Simulation summary

[DFT-PBE] RbLuS₂ (space group R-3m), neutral Rb self-interstitial, 28-atom cell, μi = μi(pure element): formation energy E_f = 3.34 eV
[rev-vdW-DF2] TaMoSe₄ (space group P-6m2), neutral Mo antisite on the Se site (next to 3 Ta), 24-atom cell, μi = μi(pure element): formation energy E_f = 3.73 eV